TeSe2 (Cmmm) by r2SCAN+rVV10 -> PDOS(EF) of tellurium 5s orbitals per eV per atom of Te 0.032, PDOS(EF) of tellurium 5p orbitals per eV per atom of Te 0.073, PDOS(EF) of selenium 4p orbitals per eV per atom of Se 0.18